DFT results

Ga5As4Sb (I-4, #82) by r²SCAN -> crystallographic density Dx 5.357 g/cm^3, average nearest-neighbor distance 2.474 Å, lattice parameter a 9.104 Å, c 5.761 Å, ⟨dNN⟩ (Ga site, 4-fold coordination) 2.495 Å
CaAg2Se2 (P-3m1, #164) by GGA-PBEsol -> lowest zone-center optical phonon frequency (negative if imaginary) 64.84 cm⁻¹
Mg2In2Se3Te2 (P-3m1) by rev-vdW-DF2 -> bulk modulus K 31 GPa
NbHf2SiC4 (P3m1) by GGA-PBEsol -> cell volume per atom 14 A^3/atom
Al2Si2TeS (P2/m, #10) by rVV10 -> electron effective mass 0.35 m0
AuCu4In3 (Pmm2, #25) by r²SCAN -> crystallographic density Dx 9.122 g/cm^3, average nearest-neighbor distance 2.542 Å, lattice parameter a 4.168 Å, lattice parameter b 4.859 Å, c 7.153 Å, mean nearest-neighbour (NN) distance of indium for a coordination number of 6 2.694 Å
V4Co4SiGe3 (P-43m, #215) by DFT-LDA -> electron effective mass 0.35 m0
Pb3ZnSTe3 (R3m, #160) by mBEEF -> cell volume per atom 37 A^3/atom
LiRbNa2Se2 (P4mm) by GGA-PBEsol (remark: without LO-TO splitting) -> top zone-centre optical mode 312 cm⁻¹
Fe3Al2Si (P4/mmm, #123) by GGA-PBEsol (remark: doubtful: it relaxed to a cell whose proportions differ from the given one's by over 8%) -> transverse elastic wave velocity in the polycrystal 4.508 km s⁻¹, Debye temperature from elastic constants 669.7 K
AgSbF6 (R-3) by HSE -> calculated Eg (direct) 4.116 eV
Ba3SrPb2S8 (C2, #5) by HISS (remark: doubtful) -> electron effective mass 0.79 m0
chalcopyrite AgGaSe2 (I-42d, #122), under uniaxial strain of +1.6% in the [110] direction by DD-r²SCANH -> calculated energy band gap 1.6 eV [measured: unstrained AgGaSe2 (I-42d): band gap 1.83 eV (direct)]
K2HOCl (P2_1/m, #11) by MACE-MPA-0 (machine-learned potential) -> ΔHf -1.7 eV atom⁻¹
InSb3SeTe5 (R3m) by HSE06+D3(BJ) -> calculated energy band gap 0.4 eV
Cd2SSe (I4_1/amd, #141), ε_biax = +1.5% in the (001) plane by r²SCAN -> lattice parameter a 5.659 Å, c 11.01 Å, crystallographic density Dx 6.329 g/cm^3, average nearest-neighbor distance 2.713 Å, shortest Cd nearest-neighbour distance 2.675 Å, maximum distance from Cd to its first-shell neighbors 2.831 Å